DFT results

beta-silicon nitride, Si-on-N antisite defect neighboring the H interstitial, charge 0, on the N site with 3 Si at 1.73 to 1.74 Å, atom: N with 3 Si at 1.76 Å, 4.7 Å from the defect
functional: r2SCAN ΔSCF
remark: such values missed their lab check
core-level N 1s binding-energy shift (relative to the same site in the perfect crystal): 0.33 eV
core-level N 1s binding-energy shift (relative to the mean over N's sites in the perfect crystal): 0.43 eV
initial-state part of the N 1s shift (relative to the same site in the perfect crystal): 0.47 eV
final-state (screening) part of the N 1s shift (relative to the same site in the perfect crystal): -0.14 eV